Simulation summary

[r2SCAN+U] trilithium hexafluoroferrate (Pna2_1): mean Bader atomic volume of lithium = 2.9 Å^3, mean Bader atomic volume of iron = 7.2 Å^3, mean Bader atomic volume of fluorine = 14.1 Å^3
[DFT-r2SCAN] ordered SrMg0.75Zn0.25 (P4/mmm): DOS(E_F) = 0.81 per eV per atom
[r2SCAN+U shifted to the HSE06 gap] Cr2F7 (Imma): index of refraction for a-polarized light (589 nm) = 1.56, refractive index n_b at 589 nm = 1.59, refractive index n_c at 589 nm = 1.75
[r2SCAN+U] LiBaNpF8 (P1): ΔE_f = -3.65 eV per atom
[r2SCAN+U] K4MnMo3O12 (P-1): mean Bader atomic volume of potassium = 20.4 Å^3, mean Bader atomic volume of manganese = 10.6 Å^3, mean Bader atomic volume of molybdenum = 11.2 Å^3, mean Bader atomic volume of oxygen = 18.9 Å^3
[DFT-r2SCAN] Co3Ir (Imm2): shear modulus of elasticity = 100 GPa, Young's modulus (Y) = 264 GPa, ν = 0.31, mass per unit volume = 13 g/cm^3, B = 234 GPa, universal anisotropy index A^U = 0.59
[DFT-r2SCAN] Mg2TaPd3Sb3 (Cc): mean Bader atomic volume of magnesium = 6.2 Å^3, mean Bader atomic volume of tantalum = 16.4 Å^3, mean Bader atomic volume of palladium = 23.4 Å^3, mean Bader atomic volume of antimony = 28.6 Å^3
[DFT-r2SCAN] Ru5Si3 (P6_3/mcm): ΔE_f = -0.43 eV per atom
[r2SCAN+U] Ta3Mo(PO4)6 (R3): bulk modulus = 63 GPa
[r2SCAN+rVV10] K4ZnBi2 (C222_1): electron effective mass m_e* along the c direction = 0.15 mₑ, electron effective mass along the a axis = 0.19 mₑ, m_e*[010] = 0.20 mₑ
[DFT-r2SCAN] TaNb6Zn (Amm2): electron occupation of the 5d subshell per tantalum atom = 4.0, barycentre of the filled part of the Ta 5d band referenced to the Fermi energy = -1.88 eV, electron occupation of the 4d subshell per niobium atom = 4.3, barycentre of the filled part of the Nb 4d band referenced to the Fermi energy = -1.84 eV, electron occupation of the 3d subshell per zinc atom = 9.9, barycentre of the filled part of the Zn 3d band referenced to the Fermi energy = -7.16 eV
[DFT-HSE06] Cs2RbWF6 (Fm-3m): calculated minimum vertical gap between the valence and conduction bands = 2.88 eV
[DFT-r2SCAN] TaPdP2 (Pnma): DOS at E_F with SOC = 0.26 per eV per atom
[DFT-r2SCAN] ZrTi3Sb2P2 (P3m1) (remark: metallic, and in good metals electrons carry most of the heat): carrier thermal conductivity at 300 K according to the Wiedemann–Franz law = 20 W/(m K), Pugh ratio (K/G) = 1.61, longitudinal elastic wave velocity (v_l) = 6.08 km s⁻¹, v_t = 3.54 km s⁻¹, average sound speed v_avg = 3.93 km s⁻¹, θ_D = 440 K, minimum lattice thermal conductivity = 1.0 W/(m K)
[DFT-r2SCAN] RbNaAlF6 (P312): minimum aluminum–fluorine bond distance d_min = 1.80 Å, minimum sodium–fluorine bond distance d_min = 2.28 Å, minimum rubidium–fluorine bond distance d_min = 2.81 Å
[DFT-r2SCAN] Sc6FeSn2 (P-62m): L* (CIELAB colour) = 74, CIELAB a* = -1, yellowness (b*) = 3, chroma (C*_ab) = 4
[DFT-r2SCAN] dinickel phosphide (Fm-3m): reflection dip wavelength λ_dip = 570 nm, R_min at the reflectivity dip = 39 %
[DFT-r2SCAN] BiOSe (I4/mmm): electron occupation of the 4p subshell per selenium atom = 4.3, barycentre of the filled part of the Se 4p band referenced to the valence band edge E_v = -2.53 eV
[DFT-r2SCAN] PtGaCrO6 (P42nm): electron occupation of the 5d subshell per platinum atom = 7.4, barycentre of the filled part of the Pt 5d band referenced to the Fermi energy = -4.47 eV, electron occupation of the 4s subshell per gallium atom = 0.5, barycentre of the filled part of the Ga 4s band referenced to the Fermi energy = -6.73 eV, electron occupation of the 4p subshell per gallium atom = 0.7, barycentre of the filled part of the Ga 4p band referenced to the Fermi energy = -5.04 eV
[r2SCAN+rVV10] SrLa3Sb3 (P2_13): DOS(E_F) = 0.65 per eV per atom
[r2SCAN+rVV10] KBa2PaS5 (Immm): electron occupation of the 3p subshell per potassium atom = 6.0, barycentre of the filled part of the K 3p band referenced to the valence band edge E_v = -13.71 eV, electron occupation of the 5p subshell per barium atom = 6.0, barycentre of the filled part of the Ba 5p band referenced to the valence band edge E_v = -12.27 eV, electron occupation of the 6d subshell per protactinium atom = 2.9, electron occupation of the 5f subshell per protactinium atom = 1.7
[DFT-r2SCAN] Rb2NaErF6 (Fm-3m): effective mass of electrons = 0.51 mₑ
[r2SCAN+U] Li4FeVTe2O12 (P1): electron occupation of the 3d subshell per iron atom = 5.6, barycentre of the filled part of the Fe 3d band referenced to the valence band edge E_v = -5.50 eV, electron occupation of the 3d subshell per vanadium atom = 2.8, barycentre of the filled part of the V 3d band referenced to the valence band edge E_v = -3.99 eV, electron occupation of the 5s subshell per tellurium atom = 0.7, barycentre of the filled part of the Te 5s band referenced to the valence band edge E_v = -9.66 eV
[r2SCAN+rVV10] La7CuBr12 (R-3): minimum lanthanum–copper bond distance d_min = 2.87 Å, minimum lanthanum–bromine bond distance d_min = 3.02 Å